{"formula": "zinc-blende gallium(III) arsenide", "sg": "F4̄3m, no. 216", "case": "H replacing As, -2 charge state, H relaxes to an interstitial-like position next to the vacated site", "xc": "PBEsol", "remark": "from a small supercell, whose images affect the defect strongly; rough, as it relaxed to another structure than r2SCAN's; that move may be an artifact of one k-point; rough, as its distortion may be an artifact of one k-point", "closest H···Ga contact distance among Ga atoms adjacent to H or to its site before relaxation [Å]": 1.62, "H–Ga distance for the 2nd nearest Ga atom among the neighbors of H and of its initial site [Å]": 2.15, "distance r(H–Ga) to the 3rd nearest of the Ga atoms adjacent to H or to its site before relaxation [Å]": 2.66, "hydrogen–gallium separation for the 4th closest Ga in the combined coordination environment of H and its unrelaxed site [Å]": 2.81, "closest H···As contact distance among As atoms adjacent to H or to its site before relaxation [Å]": 3.17}
{"formula": "zinc-blende gallium(III) phosphide", "sg": "F4̄3m, no. 216", "case": "H interstitial, net charge -1 e", "xc": "HSE06", "nearest-neighbor H–Ga distance [Å]": 1.74, "bond-stretching force constant k between H and its nearest Ga neighbor [eV/Å²]": 3.6, "d(H–Ga) for the 2nd–4th nearest Ga atoms [Å]": 2.36, "k_stretch(H–Ga) for the 2nd–4th closest Ga atoms to H [eV/Å²]": -0.7, "shortest H–P distance around H (×3) [Å]": 2.77, "k_stretch(H–P) for the 3 nearest P atoms [eV/Å²]": 1.5}